Calculated properties

1. KLi3S2 in P4/nmm, gap: HSE06, wavelength: 589, thickness: 500: r2SCAN+rVV10 with independent particles and HSE06's gap, at long wavelengths static refractive index in the independent-particle approximation 1.91, IPA birefringence Δn(0) in the static limit 0.013
2. TlMgPS4 in I222, gap: HSE06, wavelength: 589, thickness: 500: r2SCAN+rVV10 with independent particles and HSE06's gap, at long wavelengths static refractive index in the independent-particle approximation 2.22, IPA birefringence Δn(0) in the static limit 0.037
3. chalcopyrite ZnSiP2, gap: HSE06, wavelength: 589, thickness: 500: r2SCAN with independent particles and HSE06's gap, at long wavelengths static refractive index in the independent-particle approximation 3.01, IPA birefringence Δn(0) in the static limit 0.008; vs expt.: refractive index = 3.31 (at 600 nm, in the basal plane, 300 K), size of the birefringence = 0.007 (at 2066 nm, 300 K)
4. As2O3 in Fdd2, gap: HSE06, wavelength: 589, thickness: 500: r2SCAN+rVV10 with independent particles and HSE06's gap, at long wavelengths static refractive index in the independent-particle approximation 1.94, IPA birefringence Δn(0) in the static limit 0.087; vs expt.: As2O3 (claudetite, P21/c): size of the birefringence = 0.14 (greatest minus least index); As2O3 (phase not stated): refractive index = 1.755 (at 589 nm, cation coordination 3, mean if anisotropic)
5. AsN3S20Cl4 in P1, gap: HSE06, wavelength: 589, thickness: 500: r2SCAN+D4 with independent particles and HSE06's gap, at long wavelengths static refractive index in the independent-particle approximation 2.08, IPA birefringence Δn(0) in the static limit 0.202
6. CsSbSe2 in P21/c, gap: HSE06, wavelength: 589, thickness: 500: r2SCAN+rVV10 with independent particles and HSE06's gap, at long wavelengths static refractive index in the independent-particle approximation 2.61, IPA birefringence Δn(0) in the static limit 0.475
7. Cs2NaInH6 in Fm-3m, gap: G0W0, wavelength: 589, thickness: 500: r2SCAN with independent particles and G0W0's gap, at long wavelengths static refractive index in the independent-particle approximation 1.82, IPA birefringence Δn(0) in the static limit 0.000
8. Sr2NiH4 in C2/c, gap: HSE06, wavelength: 480, thickness: 500: r2SCAN with independent particles and HSE06's gap, at long wavelengths static refractive index in the independent-particle approximation 2.33, IPA birefringence Δn(0) in the static limit 0.061
9. Lu2MgSe4 in Fd-3m, gap: HSE06, wavelength: 589, thickness: 500: r2SCAN+rVV10 with independent particles and HSE06's gap, at long wavelengths static refractive index in the independent-particle approximation 2.41, IPA birefringence Δn(0) in the static limit 0.000
10. Cs2InAsCl6 in Fm-3m, gap: HSE06, wavelength: 589, thickness: 500: r2SCAN+rVV10 with independent particles and HSE06's gap, at long wavelengths static refractive index in the independent-particle approximation 2.83, IPA birefringence Δn(0) in the static limit 0.000
11. Ba5SrO2(CO4)2 in C2, gap: HSE06, wavelength: 589, thickness: 500: r2SCAN with independent particles and HSE06's gap, at long wavelengths static refractive index in the independent-particle approximation 1.86, IPA birefringence Δn(0) in the static limit 0.014
12. RbKP2O6 in C2, gap: HSE06, wavelength: 589, thickness: 500: r2SCAN with independent particles and HSE06's gap, at long wavelengths static refractive index in the independent-particle approximation 1.51, IPA birefringence Δn(0) in the static limit 0.021
13. CsAuTe in Pmma, gap: HSE06, wavelength: 589, thickness: 500: r2SCAN+rVV10 with independent particles and HSE06's gap, at long wavelengths static refractive index in the independent-particle approximation 2.45, IPA birefringence Δn(0) in the static limit 0.584
14. MoSCl in P-1, gap: HSE06, wavelength: 589, thickness: 500: r2SCAN with independent particles and HSE06's gap, at long wavelengths static refractive index in the independent-particle approximation 3.14, IPA birefringence Δn(0) in the static limit 1.039
15. Li3Mn2O5 in P-1, gap: HSE06, wavelength: 589, thickness: 500: r2SCAN+U with independent particles and HSE06's gap, at long wavelengths static refractive index in the independent-particle approximation 2.28, IPA birefringence Δn(0) in the static limit 0.256
16. BaAl2Se4 in I422, gap: HSE06, wavelength: 589, thickness: 500: r2SCAN+rVV10 with independent particles and HSE06's gap, at long wavelengths static refractive index in the independent-particle approximation 2.22, IPA birefringence Δn(0) in the static limit 0.071